DFT results

[r²SCAN] KNa2YCl6 [R3], -3% biaxial strain in the (0001) plane: E_strained − E_unstrained = 5.866 meV atom⁻¹, half-trace of the in-plane stress tensor (compression negative) = -1.049 GPa
[MACE-MPA-0 (machine-learned potential)] Co3Si [P63/mmc], +3% uniaxial strain along [1-100], other dimensions held: E_strained − E_unstrained = 8.293 meV atom⁻¹, uniaxial tensile stress (negative in compression) = 7.972 GPa
[SevenNet-0 (machine-learned potential)] Y4Co2Sn5 [C2/m], -1% isotropic strain within the (010) plane: E_strained − E_unstrained = 1.190 meV atom⁻¹, half-trace of the in-plane stress tensor (compression negative) = -0.800 GPa
[r²SCAN] Mg3BN3 (magnesium boronitride) [P4/mmm], uniaxial strain ε = +1% along [001]: E_strained − E_unstrained = 0.824 meV atom⁻¹, uniaxial tensile stress (negative in compression) = 2.663 GPa
[rVV10] α-plumbous oxide, +2% uniaxial deformation along [100], cell otherwise fixed: E_strained − E_unstrained = 1.420 meV atom⁻¹, uniaxial tensile stress (negative in compression) = 1.267 GPa
[r²SCAN] ZnS (zinc monosulfide) [P63mc], +3% isotropic strain within the (0001) plane: E_strained − E_unstrained = 16.90 meV atom⁻¹, half-trace of the in-plane stress tensor (compression negative) = 4.466 GPa
[MACE-MPA-0 (machine-learned potential)] TaNiGa [Cmcm], -1% isotropic strain within the (010) plane: E_strained − E_unstrained = 1.554 meV atom⁻¹, half-trace of the in-plane stress tensor (compression negative) = -1.753 GPa
[vdW-DF-cx] Sn3S [Pmm2], +2% isotropic strain within the (001) plane: E_strained − E_unstrained = 6.630 meV atom⁻¹, half-trace of the in-plane stress tensor (compression negative) = 1.763 GPa
[PET-MAD-S 1.6 (machine-learned potential)] Pd [Fm-3m], +1.5% biaxial strain in the (111) plane: E_strained − E_unstrained = 4.820 meV atom⁻¹, half-trace of the in-plane stress tensor (compression negative) = 3.473 GPa
[SevenNet-0 (machine-learned potential)] Pd2CoNiSb8 [P-1], +1.5% biaxial strain in the (001) plane: E_strained − E_unstrained = 2.498 meV atom⁻¹, half-trace of the in-plane stress tensor (compression negative) = 1.215 GPa
[MACE-MPA-0 (machine-learned potential)] La3TiAl2O9 [P-3m1], +3% biaxial strain in (11-20), no Poisson relaxation: E_strained − E_unstrained = 28.39 meV atom⁻¹, half-trace of the in-plane stress tensor (compression negative) = 12.32 GPa
[MACE-MPA-0 (machine-learned potential)] Ni3In2Bi [P6/mmm], +0.75% isotropic strain within the (0001) plane: E_strained − E_unstrained = 1.005 meV atom⁻¹, half-trace of the in-plane stress tensor (compression negative) = 1.162 GPa